Simulation summary

When tetragonal VIr₂Zn [P4/mmm] (under 8 GPa pressure) is calculated with AM05, the density of states within about 0.2 eV of the Fermi energy is 0.725 states/eV per atom and the mean carrier speed at the Fermi energy is 5.198 10⁵ m/s.
We ran r²SCAN on AlB2-type ZrB₂ and found that its density of states within about 0.2 eV of the Fermi energy is 0.098 states/eV per atom.
When cubic VPd₃ [Pm3̄m] ([111] axis strained by +2.25%, remaining dimensions unchanged) is calculated with HSE (remark: not the ground state), the density of states within about 0.2 eV of the Fermi energy is 0.709 states/eV per atom, the spin polarization near EF is 31.48 % and the maximum atom-resolved spin moment is 2.253 μB.
When YRu2GeSi [I4mm] (+3% biaxial strain in the (001) plane, other dimensions held) is calculated with HSE12+SOC (remark: doubtful: the average over energy may be far from the value at the Fermi level itself, and can even change the other way), the density of states within about 0.2 eV of the Fermi energy is 0.326 states/eV per atom.
When SrCaRh4Sn4 [Cmmm] (+3% uniaxial strain along [001], other dimensions held) is calculated with HSE12s, the density of states within about 0.2 eV of the Fermi energy is 0.328 states/eV per atom, the energy relative to the unstrained structure is 9.399 meV atom⁻¹ and the tension-positive uniaxial stress is 4.282 GPa.
When Cu2InGa [P4/mmm] is calculated with HSE12s, the density of states within about 0.2 eV of the Fermi energy is 0.262 states/eV per atom.
We ran r²SCAN+D3(BJ)-ATM on tetragonal Y₂LaInO [P4/mmm] (in the unit cell of Y₂ScInO) and found that its density of states within about 0.2 eV of the Fermi energy is 0.469 states/eV per atom.
When orthorhombic Ba₂Pt₂Zn [Immm] is calculated with HSE03, the density of states within about 0.2 eV of the Fermi energy is 0.515 states/eV per atom.
When cubic TiAg₂Al [Fm3̄m] is calculated with LDA, the density of states within about 0.2 eV of the Fermi energy is 0.569 states/eV per atom and the mean carrier speed at the Fermi energy is 3.996 10⁵ m/s.
We ran rev-vdW-DF2 on rock salt TaC [Fm3̄m] (-0.8% isotropic strain within the (110) plane) and found that its density of states within about 0.2 eV of the Fermi energy is 0.307 states/eV per atom, its mean carrier speed at the Fermi energy is 9.656 10⁵ m/s, its energy relative to the unstrained structure is 2.836 meV atom⁻¹ and its average in-plane normal stress (+ tensile, − compressive) is -5.394 GPa.
When orthorhombic Ti₃MoN₂ [Imm2] is calculated with revTPSS (remark: doubtful: the average over energy may be far from the value at the Fermi level itself, and can even change the other way), the density of states within about 0.2 eV of the Fermi energy is 0.704 states/eV per atom.
When monoclinic TiHfTaGe₆ [P2] is calculated with N12, the density of states within about 0.2 eV of the Fermi energy is 0.305 states/eV per atom.
We ran WC on Hf2GaN [P63/mmc] (+1.5% uniaxial strain along [1-100]) (remark: doubtful) and found that its density of states within about 0.2 eV of the Fermi energy is 0.303 states/eV per atom.
We ran r²SCAN on orthorhombic WTa₂Ru₅ [Fmm2] and found that its density of states within about 0.2 eV of the Fermi energy is 0.792 states/eV per atom.
When tetragonal TiNbMoZn [P4mm] ([001] axis strained by -3%, remaining dimensions unchanged) is calculated with rVV10, the density of states within about 0.2 eV of the Fermi energy is 0.836 states/eV per atom, the mean carrier speed at the Fermi energy is 2.845 10⁵ m/s, the energy relative to the unstrained structure is 11.58 meV atom⁻¹ and the tension-positive uniaxial stress is -7.216 GPa.
When cubic TaRhCo₄ [F4̄3m] is calculated with optB86b-vdW, the density of states within about 0.2 eV of the Fermi energy is 1.656 states/eV per atom, the spin polarization near EF is -62.80 % and the maximum atom-resolved spin moment is 1.306 μB.